Crystal	Space group	System	Theory	Remark	Result
amorphous InGaZnO4	-	O atom (bonded to 1 In, 1 Ga and 2 Zn; 3.47 Å from the defect) at interstitial H (charge -1; as a hydroxyl; nearest metals Zn at 2.5 Å, Zn at 2.6 Å, In at 2.6 Å, In at 2.8 Å and Ga at 2.9 Å)	HSE06 on r2SCAN geometries	such values missed their lab check; a learned potential made the glass; metals trap two of the electrons, and in HSE06 such forms are almost never as stable as charge +1; includes a lasting rearrangement of the glass	¹⁷O QCC (C_Q) -2.69 MHz
bare Si(100), with buckled dimers (p(2×2))	-	reaction B2H6 → B2H5* + H*, 1.18 nm² cell, gas at 10 Pa	transition-state theory on HSE06-D3(BJ)//r2SCAN+rVV10	r2SCAN+rVV10 missed its lab check on sticking probabilities; a lower path may exist; other bonds change too	Arrhenius activation energy of the surface reaction starting from the adsorbed state at 250 °C 0.01 eV; decadic logarithm of the rate coefficient in s⁻¹ for reaction out of the adsorbed state at 250 °C 11.6; log10 of the reverse rate constant in s⁻¹ at 250 °C -1.6; log10 of the forward turnover frequency in s⁻¹ at 250 °C, neglecting the reverse reaction 4.4
bare Ru(0001) slab	-	reaction [C4H10O3P]H* + RuCp2 → [C4H10O3P]Ru(C5H5)* + CpH (RuCp2 = bis(cyclopentadienyl)ruthenium) at a full inhibitor layer of butylphosphonic acid (bound by BuPO3H2 → PC4H10O3* + ½ H2; 5.7 per nm²), 1.57 nm² supercell, gas pressure 10 Pa	transition-state theory on rev-vdW-DF2//r2SCAN+rVV10	not checked against measurements; from a constrained structure, not a true saddle; the reference layer relaxed to a lower form; with estimated vibrations	decadic logarithm of the rate coefficient in s⁻¹ for reaction out of the adsorbed state at 250 °C -63.0
methylated a-SiO2 slab modeling SiOCH, bearing 2.8 Si-CH3 groups and 1.4 OH groups per nm²	-	reaction [C4H10O3Si]H* + RuO4 → [C4H10O3Si]ORuO2(OH)* at a full inhibitor layer of butyltrihydroxysilane (bound by Si(nBu)(OH)3 → SiC4H11O3* + H*; 2.8 per nm²), 1.45 nm² of surface per supercell	HSE06-D3(BJ)//r2SCAN+rVV10	not checked against measurements; one patch of a glass that a learned potential made; the slab may have a lower form	reaction energy before product desorption, relative to the separated reactants -1.77 eV
SiH3(NMe2) adsorbed on hydroxylated monoclinic HfO2(-111), with 2.3 terminal OH and 2.3 bridging OH per nm²	-	undissociated, 0.76 molecules/nm²	HSE06-D3//r2SCAN+rVV10	not checked against measurements	E_slab+ads − E_slab − E_ads,free -1.71 eV
4H-SiC	No. 186	point defect W_Si, 4H polytype, charge 0, spin 1, on the quasi-cubic site of Si, about C3v symmetry, nucleus: Si with 4 C at 1.87 to 1.89 Å, 3.2 Å from the atom with the most spin, mean of 3 alike	PBEsol on HSE06 geometries	-	Voronoi spin population of the atom 0.025 electrons
formation of N(CH3)2* and SiF2* from SiF2N(CH3)2* on (021)-oriented C49-TiSi2 with silicon termination (axis convention a < c < b)	-	-	rev-vdW-DF2	not checked against measurements	reaction energy relative to isolated adsorbed species, without coadsorbate interactions -0.22 eV
amorphous HfSiO4 network	-	reaction Hf-O + NH3 → Hf-NH2 + H-O of one molecule with one Hf-O bond, one 1.97 Å bond screened for low saddle-point and product energies, nearest neighbours 6 O for the attacked Hf and 2 Hf for the leaving O, whose bond angle is 107°	r2SCAN+rVV10	not checked against measurements; a learned potential made the glass; other bonds change too; the search is unsure in glasses with a metal	ΔE(free molecule + empty glass → pre-reaction complex) -1.78 eV
WBr5* → WBr4* + Br* on the Si-terminated tetragonal WSi2(112) surface	-	-	harmonic transition-state theory on rev-vdW-DF2	this method missed its lab check on barriers; the surface itself rearranges; the barrier may be too low, as DFT didn't follow the whole path	log10 of the reverse reaction rate per site in s⁻¹ at unit coverages and 300 °C 5.3
Mo65C35 with an amorphous structure	-	from a melt-quench simulation	LDA on PBEsol geometries	some light atoms bonded to each other; a learned potential made the glass	electronic density of states at the Fermi energy 0.56 states/(eV atom)
an isolated pair of neutral Ge and W atoms	-	lowest electronic state found, head-on collision, by centre-of-mass energy	scalar-relativistic MP2	not checked against measurements; lacks spin-orbit coupling, which matters here	closest-approach distance at 1 eV 1.831 Å; closest-approach distance at 3 eV 1.754 Å; closest-approach distance at 10 eV 1.590 Å; closest-approach distance at 100 eV 1.123 Å
gaseous IrH(CO)3	-	name: tricarbonylhydridoiridium	binary-encounter-Bethe (BEB) theory on Hartree-Fock orbitals with an ωB97M-V threshold	not checked against measurements; Hartree-Fock's electronic state may differ from DFT's	Maxwellian electron-impact ionization rate coefficient at Te = 2 eV 4e-16 m³/s; Maxwellian electron-impact ionization rate coefficient at Te = 3 eV 2.8e-15 m³/s; Maxwellian electron-impact ionization rate coefficient at Te = 5 eV 1.7e-14 m³/s; Maxwellian electron-impact ionization rate coefficient at Te = 10 eV 8.6e-14 m³/s
3-atom molybdenum cluster on the (110) surface of molybdenum	-	most stable flat-lying geometry	r2SCAN+rVV10	-	minimum Mo–Mo distance within the cluster 2.59 Å; shortest interatomic distance to Mo in the surface 2.41 Å; qB(cluster) -0.32 e; net spin magnetization of the cluster by Hirshfeld partitioning 0.0 μ_B; metal–support adhesion energy of the whole cluster, with the free cluster held in its adsorbed shape (positive if bound) 12.14 eV
aqueous Si(OH)F2-OSiH3 + NH3 reaction (Si–O cleavage, SiO2 cluster model)	-	with 3 extra explicit water molecules and 1 M etchant, via an associative route	LC-ωPBE-D3(BJ)/SMD//B3LYP-D4	this method missed its lab check	G_rel of the reactant complex (RC) at 25 °C, with the infinitely separated reactants set to zero -6.6 kJ mol⁻¹; first transition-state free energy referenced to the reactants at infinite separation (silicon–nitrogen bond formation, 25 °C) 36.4 kJ mol⁻¹; free energy of intermediate 1 (adduct) at 25 °C with respect to the separated reactants 5.1 kJ mol⁻¹; Gibbs energy of the Si–O bond-forming transition state (TS2) at 25 °C measured from the reactants at infinite separation 39.8 kJ mol⁻¹; relative free energy at 25 °C of the adduct formed as the second intermediate, with the sum of the isolated reactants set to zero 21.0 kJ mol⁻¹; ΔG‡ of TS3 (step with 3 H transfers) with respect to the separated reactants at 25 °C 50.7 kJ mol⁻¹
β-MgPd3	No. 221	Fuchs–Sondheimer p = 0, no grain-boundary scattering, averaged over orientations	RPBE + a Boltzmann size-effect model	not checked against measurements; its bulk resistivity comes from a calculation that missed its lab check	resistivity of a 5 nm wide square wire at 295 K 29.1 micro-ohm cm; resistivity of a 10 nm wide square wire at 295 K 19.6 micro-ohm cm; resistivity of a 20 nm wide square wire at 295 K 14.5 micro-ohm cm; resistivity of a 50 nm wide square wire at 295 K 11.3 micro-ohm cm
non-crystalline In–Ga–Zn oxide with [In]:[Ga]:[Zn] = 3:2:1	-	Ga atom (bonded to 4 O; 3.84 Å from the defect) at an O vacancy (charge +2; the missing O was bonded to 4 In; nearest metals In at 2.4 Å, In at 2.6 Å, In at 2.6 Å, In at 2.7 Å and Ga at 3.8 Å)	LAK on r2SCAN geometries	such values missed their lab check; a learned potential made the glass	⁷¹Ga NMR quadrupolar coupling parameter C_Q -13.7 MHz
bare AlN(10-10) slab	-	etch step *AlCl2 + HCl(g) → *AlCl2-Cl + H (on 1 N) (HCl splitting its H-Cl bond; once the site has reacted with 2 HCl), simulation box with 0.93 nm² in-plane area	r2SCAN+rVV10	the reference surface relaxed to a lower form; the saddle covers only a later part of the step; the site starts with other ligands than the equation's; charges from the smooth valence density	transition-state Bader charge q of the reacting aluminum atom 2.40 e; transition-state Bader charge q of the reacting nitrogen atom -2.04 e; transition-state Bader charge q of the reacting chlorine atom -0.83 e; transition-state Bader charge q of the reacting hydrogen atom 0.42 e
SiH4 adsorbate on a bare β-Si3N4(10-10) slab	-	coverage 0.76 per nm², reacted: split into SiH3 (on N) and H (on Si), 1 Si-H bond opened	rev-vdW-DF2//r2SCAN+rVV10	not checked against measurements; other products may be lower	reactive adsorption energy from the gas (negative if exothermic) -3.50 eV
antipolar orthorhombic (Pbca) ZrO2 with Sc on 3.12% of the cation sites and Ta on 3.12% of the cation sites	-	stress-free, one quasi-random Zr30ScTaO64 cell	PBEsol	not checked against measurements	calculated band gap Eg (counting any defect levels) 3.6 eV
non-crystalline In–Ga–Zn oxide with [In]:[Ga]:[Zn] = 5:1:6	-	O atom (bonded to 2 In and 1 Zn at 1.95 to 2.07 Å), quenched structure 1, no defects	HSE06 on r2SCAN geometries	such values missed their lab check; a learned potential made the glass	¹⁷O QCC (C_Q) 4.10 MHz
the gas-phase dissociative electron attachment e⁻ + AsFCl → AsF + Cl⁻	-	-	ωB97M-V//ωB97X-D3(BJ)	not checked against measurements	reaction threshold energy from thermochemistry at 0 K -0.26 eV
amorphous Al2O3 surface with an OH density of 7.2 nm⁻²	-	reaction C4H12NOSi* + H2 → C4H13NOSi + H* at a full inhibitor layer of bis(dimethylamino)dimethylsilane (bound by SiMe2(NMe2)2 + H* → SiC4H12N* + C2H7N; 1.8 per nm²), 1.11 nm² supercell, gas pressure 10 Pa	transition-state theory on HSE06-D3(BJ)//r2SCAN+rVV10	r2SCAN+rVV10 missed its lab check on layers' densities and losses; an unconfirmed saddle; one patch of a glass that a learned potential made; the slab has a lower form; with estimated vibrations	Arrhenius activation energy of the surface reaction starting from the adsorbed state at 250 °C 1.85 eV; decadic logarithm of the rate coefficient in s⁻¹ for reaction out of the adsorbed state at 250 °C -4.7; log10 of the reactive sticking probability at 250 °C -20.0
w-ZnO with a 180° domain wall on (10-10)	-	IDB* polarity boundary, zigzag orientation	HSE06 on r2SCAN+rVV10 geometries	not checked against measurements; small changes of the gap are unreliable	calculated band gap Eg (of a single domain, on the supercell's k-mesh) 2.5 eV; calculated band gap Eg (with the walls, on the supercell's k-mesh) 2.5 eV; valence-band offset relative to a single domain 0.03 eV; conduction band minimum relative to that of a single domain 0.03 eV
polar o-phase (Pca21) ZrO2 (111) film with 6 layers of metal ions and vacuum on both sides	-	bulk P ∥ c, clean slab	one-shot HSE06 on r2SCAN+rVV10 orbitals and geometries	this method missed its lab check; the k-mesh can miss a band edge	ionization energy (IE) from the bulk VBM at the face with positive polarization charge 7.26 eV; IP (bulk VBM, P⁻ surface) 9.10 eV
non-crystalline In–Ga–Zn oxide with [In]:[Ga]:[Zn] = 1:3:2	-	Zn atom (neighbours O at 1.93, 1.99, 1.99, 2.12 and 2.45 Å; nearest metal Zn at 2.86 Å; 5.49 Å from the defect) at an O vacancy holding one H (charge 0; as H on metal; the missing O was bonded to 1 In and 3 Ga; nearest metals Ga at 1.7 Å, In at 2.2 Å, Ga at 2.3 Å, Ga at 2.4 Å and Ga at 3.0 Å)	LAK on r2SCAN geometries	not checked against measurements; a learned potential made the glass; the isotropic part lacks core polarization; this form is never the stable one in HSE06	⁶⁷Zn isotropic hf coupling 7.3 MHz; smallest-magnitude principal value of the ⁶⁷Zn hyperfine tensor 6.7 MHz; intermediate-magnitude principal component of the zinc-67 hyperfine interaction 6.8 MHz; largest-magnitude ⁶⁷Zn A-tensor principal component 8.4 MHz
gas-phase dissociation SiF3(acac) → SiF3 + acac	-	acac: acetylacetonato	PBE0-D3(BJ)//ωB97X-D3(BJ)	not checked against measurements	bond dissociation energy at 0 K 4.61 eV
SiO2/Si(001) (model 2)	-	model's 8 Si atoms bonded to three Si and one O in the Si in a stack	PBEsol on HSE06 geometries	atoms' shifts narrowly missed their lab check; one small model of the interface; the frozen core made Si's shifts 12% too large in test molecules	mean initial-state Si 2p binding energy shift relative to the average in the Si interior 0.66 eV; lowest initial-state contribution to the Si 2p chemical shift from the mean peak position inside the silicon 0.18 eV; highest initial-state silicon 2p binding energy minus the corresponding mean inside the Si 0.93 eV
H3O⁺-promoted hydrolysis of the Si–N bond of the Si3N4 model cluster Si(OH)3-NH2 in water	-	with 2 extra explicit water molecules and 1 M etchant, via an associative route	B3LYP-D4/C-PCM	this method missed its lab check; ωB97M-V's Si-N barriers are far below those from measured etch rates	free energy difference at 25 °C between the two points that fix the ωB97M-V barrier (upper minus lower) 23.5 kJ mol⁻¹
Ir self-diffusion along the Σ7 (321)[-111] symmetric tilt grain boundary in fcc Ir	-	-	PBEsol	the same calculation in r2SCAN missed its lab check	activation energy Q for diffusion parallel to [-111], incl. any defect formation 2.22 eV; activation energy Q for diffusion parallel to [1-45], incl. any defect formation 2.90 eV; activation energy difference relative to bulk diffusion, along the easiest direction -2.48 eV
TiN	No. 225	isolated 1.1 nm thick (111) slab, 9 atomic layers thick, Ti-terminated top and bottom, current in the [10-1] direction at 300 K	PBEsol on rescaled r2SCAN geometries	not checked against measurements	ballistic conductance per width G/W at -0.2 eV relative to the Fermi level 7.23 G₀/nm; ballistic conductance per width G/W at -0.1 eV relative to the Fermi level 8.46 G₀/nm; ballistic conductance per width G/W at +0.1 eV relative to the Fermi level 10.3 G₀/nm; ballistic conductance per width G/W at +0.2 eV relative to the Fermi level 10.3 G₀/nm
Y2Pt	Pnma	r2SCAN structure, axes b < a < c	r2SCAN	-	ρ₀λ product along a (constant mean free path approximation) 36.7 ×10⁻¹⁶ Ω m²; resistivity–mean free path product for transport along b, constant-λ approximation 14.6 ×10⁻¹⁶ Ω m²; ρ₀λ product along c (constant mean free path approximation) 22.6 ×10⁻¹⁶ Ω m²; ρ0λ from the directionally averaged conductivity in the constant-mean-free-path approximation 21.4 ×10⁻¹⁶ Ω m²
gas-phase dissociative ionization e⁻ + Ti(NHMe)(OMe)3 → Ti(NHMe)(OMe)2 + OCH3⁺ (rearranged) + 2 e⁻	-	-	ωB97M-V//ωB97X-D3(BJ)	not checked against measurements	reaction threshold energy from thermochemistry at 0 K 11.07 eV